Br2H6SSe (R3m) (-1% biaxial strain in the (0001) plane) was studied in MACE-MPA-0+D3(BJ) (machine-learned potential), where its cell volume per atom equals 17.0 A^3/atom.
MnSe (P-3m1) was studied in LDA+U, where its maximum site-projected spin moment equals 4.319 μ_B.
Cu3In3Ni2Pd4 (P3m1) was studied in vdW-DF-C09, where its DOS within ~0.4 eV of EF equals 0.579 states/eV per atom.
Within LDA, C10H10F6ClN2P (C2/m) (remark: doubtful: the cell may not be fully relaxed) is found to have a theoretical E_gap of 4.33 eV.
Within PBEsol, ramsdellite-type O2Ti (+2.4% uniaxial strain along [001], other dimensions held) is found to have a theoretical E_gap of 2.55 eV. In the lab, O2Ti (TiO2(B)) shows a band gap of 3.0 eV (n-type).
Within r²SCAN+rVV10, ordered Zr0.5Ti0.5Se2 (P2/m) (remark: doubtful: the gap is so narrow that the bands may be crossed or inverted) is found to have a theoretical E_gap of 0.03 eV.
AlCu2GaO4 (P-3m1) (+1.6% biaxial strain in the (0001) plane, other dimensions held) was studied in PBE0, where its theoretical minimum direct energy gap equals 4.129 eV.
ilmenite MgO3Ti (-4.5% uniaxial strain along [0001]) was studied in rigid-ion Morse (force field), where its ΔE vs. the undeformed cell equals 16.55 meV atom⁻¹ and its axial stress under uniaxial loading (tensile positive) equals -11.13 GPa.
Within BEEF-vdW, AlNNb2 (P6_3/mmc) (+2.4% biaxial strain in the (10-10) plane) is found to have a DOS within ~0.2 eV of EF of 0.303 states/eV per atom.
Within PBEsol, MgAg2TeSe4 (Imma) (Imma order with 46% unlike pairs) is found to have a cell volume per atom of 21.6 A^3/atom.
CdF8H4Zn (F222) was studied in LAK (remark: doubtful: it includes the strain energy of another functional's geometry), where its formation energy from the elements equals -2.10 eV per atom.
Within PBEsol, Sr2LuNbO6 (C2/m) (on the lattice of Sr2LaNbO6) is found to have a theoretical E_gap of 3.06 eV.
B4NP2Sb (P3m1) was studied in mBEEF, where its DOS within ~0.2 eV of EF equals 0.098 states/eV per atom.
AlAu6 (R-3) (at 20 GPa) was studied in r2SCAN, where its relative volume change equals -10.48 %.
Cs2H6Si (Fm-3m) (-1% uniaxial strain along [001]) was studied in PBEsol (remark: doubtful: two programs disagree under PBEsol), where its hole effective mass (harmonic mean over directions) equals 1.615 m₀.
Within PET-MAD-S 1.6 (machine-learned potential), Ag2CdSiS3Te (Cm) (+2.4% biaxial strain in the (001) plane) is found to have a cell volume per atom of 24.4 A^3/atom.
KScTe2 (P63/mmc) was studied in PBEsol, where its cell volume per atom equals 31.4 A^3/atom.
CuNi2Ti5 (I4/mmm) was studied in r2SCAN, where its theoretical E_gap equals 0.00 eV.
Al3As2Sb (P-3m1) (P-3m1 order with 17% unlike pairs) was studied in TM, where its DOS within ~0.4 eV of EF equals 0.311 states/eV per atom and its energy measured from that of the P-3m1 ordering with an unlike-pair fraction of 33% equals 8.248 meV atom⁻¹.
Within r2SCAN, CCa2IrZn (P4/mmm) (at 20 GPa) is found to have a cell volume per atom of 16.5 A^3/atom.
Ag4B2GaInS8 (C2) was studied in PBEsol, where its hole effective mass (harmonic mean over directions) equals 0.872 m₀.
ZrMoSnS6 (P3m1) was studied in PBEsol+DMFT, where its largest long-lived d-shell local moment in the paramagnetic state equals 0.479 μ_B, its highest instantaneous on-site magnetic moment of the d electrons equals 1.928 μ_B and its quasiparticle mass enhancement equals 1.440.
Pb4HgS5 (R-3m) was studied in PET-MAD-S 1.6 (machine-learned potential) (remark: without LO-TO splitting), where its highest optical phonon frequency at Γ equals 246 1/cm.
Within LDA, Co2FeNPt (P4/mmm) (-1% biaxial strain in the (001) plane) is found to have a net magnetization of 1.10 μ_B/atom.